formula, system, method, remark, result
CH adsorbate on the silicon-terminated (111) face of NiSi₂ already covered by 15.6 additional silicon atoms per square nanometer, supercell area of 1.15 nm², rev-vdW-DF2, this method missed its lab check on clean surfaces; the surface itself rearranges; an adsorbed state may be short-lived, "formation energy referenced to gas-phase CH₄ and H₂ 1.99 eV; E_ads − E_ads(clean surface), positive if weaker 0.13 eV"
CH₃CHCHC_ads on platinum (111), -, r2SCAN+rVV10//rev-vdW-DF2, the same calculation in rev-vdW-DF2 missed its lab check, formation energy referenced to gas-phase CH₄ and H₂ 3.14 eV
oxygen adatom on CO-precovered molybdenum (321) (9.0 × 10¹⁴ CO per cm²), supercell area of 1.11 nm², r2SCAN+rVV10//rev-vdW-DF2, "the same calculation in rev-vdW-DF2 missed its lab check on clean surfaces; the layer rearranges into a higher form than its reference, and a lower one may exist; the layer has a lower arrangement that the search missed; the search may have missed a lower arrangement of the layer", formation energy referenced to gas-phase H₂O and H₂ -1.35 eV
CH₂OH on Ru(0001) at an initial Cp coverage of 1.9 nm⁻², supercell area of 1.59 nm², r2SCAN+rVV10//rev-vdW-DF2, the same calculation in rev-vdW-DF2 missed its lab check on clean surfaces, "energy of formation from CH₄(g), H₂O(g) and H₂(g) 0.93 eV"
SiH₂Cl adsorbed on Si-terminated tetragonal WSi₂(112) precovered with 4.0 N(CH₃)₂ per nm², supercell area of 1.24 nm², r2SCAN+rVV10//rev-vdW-DF2, the same calculation in rev-vdW-DF2 missed its lab check on clean surfaces, "energy of formation from SiH₄(g), HCl(g) and H₂(g) -1.35 eV; E_ads − E_ads(clean surface), positive if weaker 0.45 eV"
interstitial C atom in the vicinity of the a-SiO₂/a-InGaZnO₄ interface, "1.4 Å into the amorphous InGaZnO4 from interface 2, bonded to 1 Ga + 2 O at charge +2, bonded to 2 O + 1 Zn at charge 0, Fermi level at the VBM of amorphous InGaZnO4, against graphite", HISS, one site in one model; includes a wider rearrangement of the stack; not checked against measurements, E^f (q = +1) 0.13 eV
Ni(cyclo[C(CHCH3)CHCHCHCH])(EtCp) adsorbed on Al-terminated NiAl(100), -, r2SCAN+rVV10//rev-vdW-DF2, the same calculation in rev-vdW-DF2 missed its lab check; a bond is so stretched that an adsorbate may be little more than its pieces, "ΔE_f (vs. Ni(s), CH₄(g), H₂(g)) 11.79 eV"
Si on Hf's site near the interface of monoclinic HfO2(001) on amorphous SiO2, "3.9 Å into the monoclinic HfO2 from interface 1, at a site bonded to 7 O, Fermi level at the VBM of monoclinic HfO2, against Si and hcp Hf", DFT (r2SCAN), one site in one model; not checked against measurements, E^f (q = 0) 4.22 eV; E^f (q = -1) 8.37 eV; E^f (q = -2) 12.52 eV